DFT results

Within ωB97M-V/SMD//B3LYP-D4, the second transition state for Al–P bond cleavage in AlCl2(H2O)-PH2 (AlP cluster model) by HBr in aqueous solution (3 further explicit waters, etchant at 1 mol/L, its parts already together, a path on which the metal first binds the new group; at this point: Al-Br forms) is found to have a WBI of the Al–P bond to the leaving group of 0.54, an IAO partial charge of the central Al of 1.02 e, an IAO charge on the leaving P of 0.26 e and an Al-Br Wiberg bond order (forming bond) of 0.20.